Computed values

When Mg₂VO₄ (space group I4₁/amd, tetragonal) is calculated with r2SCANh (remark: the magnetic order is undecided), the highest magnetic moment on any atom is 0.76 Bohr magnetons, the saturation magnetization is 0.16 T and the energy of the lowest non-ferromagnetic order relative to the ferromagnetic state is 0.0 meV per magnetic atom.